DFT results

* BaRh2Sb (R-3m, No. 166), (11-20) slab, 6.7 Å thick: r2SCAN+rVV10+SOC surface energy γ 1.19 J/m2
* ZrTaW2C4 (P21/m, No. 11), (010) slab, 6.2 Å thick: r2SCAN+D3(BJ)+SOC (remark: doubtful: it includes the strain energy of another functional's geometry) surface energy γ 3.36 J/m2
* BaAgZn2 (R-3m, No. 166), (11-20) slab, 4.5 Å thick: HISS+SOC (remark: doubtful: it includes the strain energy of another functional's geometry) surface energy γ 0.64 J/m2
* NbCu2 (P63/mmc, No. 194), (10-10) slab, 12.5 Å thick: r2SCAN+SOC (remark: doubtful: it includes the strain energy of another functional's geometry) surface energy γ 2.05 J/m2
* RbK4CuSb2 (R-3m), (10-10) surface, 8.5 Å film: r2SCAN+D4 surface energy γ 0.41 J/m2
* FeCo2Ni4 (R3m, No. 160), (11-20) slab, 3.7 Å thick: PBEsol surface energy γ 2.74 J/m2
* Li5ReN4 (Pmmn, No. 59), (010) slab, 13.4 Å thick: r2SCAN (remark: doubtful: it includes the strain energy of another functional's geometry) surface energy γ 1.04 J/m2
* TaNbCrRu (P4mm), (110) surface, 10.9 Å film: LDA (remark: doubtful: it includes the strain energy of another functional's geometry) surface energy γ 3.08 J/m2
* Li2SrSe2 (P-3m1, No. 164), (11-20) slab, 10.7 Å thick: HSE06 surface energy γ 0.56 J/m2
* InGa3P2As2 (Cm, No. 8), (010) slab, 10.0 Å thick: PET-OMAD-S (machine-learned potential) surface energy γ 0.70 J/m2
* LaCo2Ga5 (Immm, No. 71), (010) slab, 17.1 Å thick: SevenNet-l3i5 (machine-learned potential) surface energy γ 1.03 J/m2
* Mg2CoSn (P63/mmc, No. 194), (11-20) slab, 8.8 Å thick: N12 (remark: doubtful: it includes the strain energy of another functional's geometry) surface energy γ 1.30 J/m2
* Ti4Nb4Rh (I4/mmm, No. 139), (110) slab, 13.6 Å thick: HSE06 (remark: doubtful: it includes the strain energy of another functional's geometry) surface energy γ 2.21 J/m2
* ScHfNi (Pnma), (001) surface, 11.4 Å film: r2SCAN surface energy γ 1.83 J/m2
* Mg2Cd2HgTe5 (Imm2, No. 44), (100) slab, 4.6 Å thick: MS0 (remark: doubtful: it includes the strain energy of another functional's geometry) surface energy γ 0.23 J/m2
* RhPt2Ga2 (P-3m1, No. 164), (0001) slab, 10.4 Å thick: r2SCAN+SOC surface energy γ 1.44 J/m2
* BaSrCl4 (R-3m, No. 166), (11-20) slab, 10.0 Å thick: HSE06 surface energy γ 0.25 J/m2
* HfCoGe (Pnma, No. 62), (100) slab, 16.0 Å thick: LDA (remark: doubtful: it includes the strain energy of another functional's geometry) surface energy γ 2.51 J/m2
* NiAs-type titanium(II) sulfide, (11-20) slab, 14.4 Å thick: MACE-MPA-0 (machine-learned potential) surface energy γ 1.12 J/m2
* V2CuGa (P21/m, No. 11), (010) slab, 6.2 Å thick: LDA (remark: doubtful: it includes the strain energy of another functional's geometry) surface energy γ 2.29 J/m2
* TiNb2Ru3 (P4/mmm), (110) surface, 4.3 Å film: HSE06 (remark: doubtful: it includes the strain energy of another functional's geometry) surface energy γ 2.38 J/m2
* Ca2Ni2GaC (Immm), (100) surface, 6.0 Å film: HSE06 (remark: doubtful: it includes the strain energy of another functional's geometry) surface energy γ 1.38 J/m2
* Ba3O2 (I41md), (110) surface, 8.2 Å film: TM (remark: doubtful: it includes the strain energy of another functional's geometry) surface energy γ 0.31 J/m2
* ZrTiZnGa (I-4m2, No. 119), (100) slab, 4.1 Å thick: HSE06 (remark: doubtful: it includes the strain energy of another functional's geometry) surface energy γ 1.73 J/m2
* Ti4Fe2As3 (Amm2), (010) surface, 22.1 Å film: PBEsol surface energy γ 2.28 J/m2
* germanium oxide (Pnma, No. 62), (100) slab, 4.8 Å thick: r2SCAN surface energy γ 1.00 J/m2
* Ba2RhNi (R3m, No. 160), (11-20) slab, 6.4 Å thick: r2SCAN surface energy γ 0.66 J/m2
* Ba2Rh (P-3m1, No. 164), (11-20) slab, 4.4 Å thick: PET-MAD-S 1.6 (machine-learned potential) surface energy γ 0.32 J/m2
* LuTeH (P-6m2, No. 187), (11-20) slab, 9.6 Å thick: r2SCAN+D3(BJ)-ATM+SOC surface energy γ 0.95 J/m2
* Ti2AgCu3 (P3m1, No. 156), (11-20) slab, 5.4 Å thick: HSE06 (remark: doubtful: it includes the strain energy of another functional's geometry) surface energy γ 1.37 J/m2
* epsilon1-Cu3Ge (Pmmn), (001) surface, 13.5 Å film: SevenNet-0 (machine-learned potential) surface energy γ 0.79 J/m2
* iron (P6/mmm, No. 191), (11-20) slab, 5.7 Å thick: MEAM (force field) surface energy γ 2.15 J/m2; vs experiment: Fe (Im-3m): mean surface energy 2 J/m²